DFT results

## RhCl(CO)2(a) → RhCl(CO)(a) + CO(a) on oxygen-precovered rhodium (211) at 7.5 O nm⁻², slab cell with a surface area of 1.07 nm²
RPBE//rev-vdW-DF2 results
remark: the layer rearranges into a higher form than its reference, and a lower one may exist; the barrier may be too high, as the path starts above the reactants' lowest state
energy barrier for the surface reaction from the adsorbed initial state: 0.56 eV

## reaction Ir(MeCp)(chd)* → Ir(MeCp)* + chd* on Ir(211) precovered with 5.5 H per nm², 1.82 nm² cell, chd: 1,3-cyclohexadiene
optB88-vdW//rev-vdW-DF2 results
remark: the same calculation in rev-vdW-DF2 missed its lab check on clean surfaces' barriers; an adsorbate's ring lies on the surface, and has nearly left its metal
energy barrier for the surface reaction from the adsorbed initial state: 0.39 eV